Calculations on the reaction O-H* + MoO2Cl2 → O-MoO2Cl* + HCl at a full inhibitor layer of chlorotrimethylsilane (bound by SiMe3Cl + H* → SiC3H9* + HCl; 2.7 per nm²) on amorphous Al2O3 surface bearing 7.2 OH groups per nm² (A = 1.11 nm² per cell) with ωB97M-V//r2SCAN+rVV10 (remark: not checked against measurements; one patch of a glass that a learned potential made; the slab has a lower form) yield an ETS − E(separated reactants) of 0.19 eV, an Ea from the adsorbed state of 0.82 eV, an energy change of reaction from isolated reactants to adsorbed products of -0.42 eV and a reaction energy from the separated reactants to the separated products of -0.30 eV.
With r2SCAN+rVV10, we obtain for the reaction [C2H3O2]* + MoCl5 → Cl* + [C2H3O2]MoCl4 at a full inhibitor layer of acetic acid (bound by AcOH + NH2* → C2H3O2* + NH3; 4.3 per nm²) on a-Si3N4 with 4.3 NH2/nm² and 4.3 NH/nm² (A = 1.16 nm² per cell) (remark: not checked against measurements; an unconfirmed saddle; its edge-sharing tetrahedra may be unusually reactive; one patch of a glass that a learned potential made; the slab has a lower form) an ETS − E(separated reactants) of 1.18 eV and an Ea from the adsorbed state of 2.04 eV.
With r2SCAN+rVV10, we obtain for the reaction RuCp2 → C10H9Ru* + H* (by C-H scission; RuCp2 = bis(cyclopentadienyl)ruthenium) at a full inhibitor layer of butanethiol (bound by BuSH → C4H9S* + ½ H2; 5.7 per nm²) on bare Ru(0001) (1.57 nm² cell) (remark: not checked against measurements; from a constrained structure, not a true saddle) an ETS − E(separated reactants) of 5.65 eV, an Ea from the adsorbed state of 6.17 eV and a change in transition-state energy due to the inhibitor (inhibited − uninhibited, most favorable site on each) of 7.73 eV.
With ωB97M-V//r2SCAN+rVV10, we obtain for the reaction [C2F3O2]* + HfCl4 → Cl* + [C2F3O2]HfCl3 at a full inhibitor layer of CF3COOH (bound by CF3COOH + OH* → C2O2F3* + H2O; 3.4 per nm²), less one molecule per cell, on amorphous SiO2 surface bearing 4.1 OH groups per nm² (A = 1.45 nm² per cell) (remark: not checked against measurements; one patch of a glass that a learned potential made; the slab has a lower form) an ETS − E(separated reactants) of 0.30 eV, an Ea from the adsorbed state of 1.36 eV, an energy change of reaction from isolated reactants to adsorbed products of -0.37 eV and a reaction energy from the separated reactants to the separated products of 0.27 eV.
Calculations on the reaction iPrOH → C3H7O* + H* (by C-H scission, on the surface's metal atoms; iPrOH = isopropanol) on clean (100) surface of TiN (A = 1.16 nm² per cell) with optB88-vdW//r2SCAN+rVV10 (remark: r2SCAN+rVV10 missed its lab check on barriers) yield an ETS − E(separated reactants) of 0.90 eV.
Calculations on the reaction [C6H8]H* + RuO4 → [C6H8]ORuO2(OH)* at a full inhibitor layer of 1-hexyne (bound by BuCCH → C6H9* + ½ H2; 6.1 per nm²) on pristine Cu(111) (A = 1.48 nm² per cell) with rev-vdW-DF2//r2SCAN+rVV10 (remark: not checked against measurements; an unconfirmed saddle) yield an ETS − E(separated reactants) of 0.35 eV.
With optB88-vdW//r2SCAN+rVV10, we obtain for the reaction HfCl4 → HfCl3* + Cl* at a full inhibitor layer of 1,2-ethanedithiol (bound by ethanedithiol → C2H4* + 2 S* + H2; 2.0 per nm²), less one molecule per cell, on bare W(110) (1.48 nm² cell) (remark: not checked against measurements; from a constrained structure, not a true saddle; the inhibitors move aside, over an unknown barrier) an ETS − E(separated reactants) of -1.72 eV, an Ea from the adsorbed state of 0.22 eV and a change in transition-state energy due to the inhibitor (inhibited − uninhibited, most favorable site on each) of 0.73 eV.
Calculations on the reaction Ru(tmm)(CO)3 → Ru(tmm)(CO)2* + CO (Ru(tmm)(CO)3 = tricarbonyl(trimethylenemethane)ruthenium) at a full inhibitor layer of butylphosphonic acid (bound by BuPO3H2 + H* → PC4H10O3* + H2; 5.1 per nm²), less one molecule per cell, on silicon (100) surface, 2×1 dimer reconstruction, with one hydrogen atom on each dimer atom (A = 1.18 nm² per cell) with optB88-vdW//r2SCAN+rVV10 (remark: not checked against measurements; from a constrained structure, not a true saddle) yield an ETS − E(separated reactants) of 5.43 eV, an Ea from the adsorbed state of 6.22 eV and a change in transition-state energy due to the inhibitor (inhibited − uninhibited, most favorable site on each) of 4.36 eV.
Calculations on the reaction Si-C + NH3 → Si-NH2 + H-C of one molecule with one Si-C bond in Si46N32C26H28 model of a-SiCN:H at 21 at% H (at one bond of length 1.96 Å chosen for a low saddle-point energy, nearest neighbours 1 H and 3 C for the attacked Si and 4 Si for the leaving C (at 87°, 99° and 117° relative to the bond)) with rev-vdW-DF2 on r2SCAN+rVV10 geometries (remark: barely checked against measurements; the glass is a bond-switching model; other bonds change too; this glass's gap and easiest reactions may be those of defects; probably about 0.2 eV too low, to judge by coupled cluster on molecules; the highest of 2 saddles) yield a reaction barrier measured from the free molecule and the empty glass of 0.42 eV and an activation barrier ΔE‡ referenced to the molecule's most stable precursor state at the bond of 0.68 eV.
With r2SCAN+rVV10, we obtain for the reaction MoO2Cl2 → MoO2Cl* + Cl* at a full inhibitor layer of butanal (bound by butanal → C4H7O* + ½ H2; 5.9 per nm²), less one molecule per cell, on pristine Mo(110) (A = 1.54 nm² per cell) (remark: not checked against measurements; the top may be a constrained point on the way into the layer) an ETS − E(separated reactants) of -0.90 eV.
Calculations on the reaction Ru(EtCp)* + H2 → RuH* + EtCpH on amorphous Ta2O5 with 4.7 OH per nm², carrying the product of O-H* + Ru(EtCp)2 → O-Ru(EtCp)* + EtCpH (1.27 nm² cell) with rev-vdW-DF2//r2SCAN+rVV10 (remark: not checked against measurements; a lower path may exist; one patch of a glass that a learned potential made; the saddle covers only part of the step; the slab has a lower form) yield an ETS − E(separated reactants) of 0.90 eV.
Calculations on the reaction O-H* + SiMe3(NMe2) → O-SiMe3* + HNMe2 (SiMe3(NMe2) = (dimethylamino)trimethylsilane) on surface-hydroxylated (-111)-oriented monoclinic HfO2 carrying 2.3 terminally bound and 2.3 bridged OH per nm² (A = 1.31 nm² per cell) with HSE06-D3(BJ)//r2SCAN+rVV10 (remark: r2SCAN+rVV10 missed its lab check on barriers; the reference surface relaxed to a lower form) yield an ETS − E(separated reactants) of -0.55 eV.